DFT results

BP (F-43m) with Mg on 1.56% of the B sites (6.7×10²⁰ cm⁻³) (periodic array of neutral dopants, at the undoped r2SCAN lattice, no spin-orbit coupling) was studied in r2SCAN (remark: not checked against measurements; its carriers are neither clearly free nor bound), where its shift of the conduction band edge on doping (aligned at the host's cores) equals 0.041 eV, its spectral weight kept by the conduction band edge equals 96 % and its share of the conduction band edge on Mg equals 0.4 %.
3C-SiC (F-43m) with Cd on 6.25% of the Si sites (3.0×10²¹ cm⁻³) (periodic array of neutral dopants, at the undoped r2SCAN lattice, no spin-orbit coupling) was studied in LAK on r2SCAN geometries (remark: not checked against measurements; its carriers are neither clearly free nor bound), where its shift of the conduction band edge on doping (aligned at the host's cores) equals 0.319 eV, its spectral weight kept by the conduction band edge equals 88 %, its share of the conduction band edge on Cd equals 7.2 % and its spin splitting of the conduction band edge (minority minus majority) equals 0.022 eV.
monoclinic β-Ga$_2$O$_3$ (C2/m) with 5.56% of the O atoms replaced by Se (3.2×10²¹ cm⁻³) (periodic array of neutral dopants, site beside 3 Ga (1 of them tetrahedral), at the undoped r2SCAN lattice, no spin-orbit coupling) was studied in r2SCAN (remark: not checked against measurements), where its shift of the conduction band edge on doping (aligned at the host's cores) equals 0.268 eV, its spectral weight kept by the conduction band edge equals 92 % and its share of the conduction band edge on Se equals 2.9 %.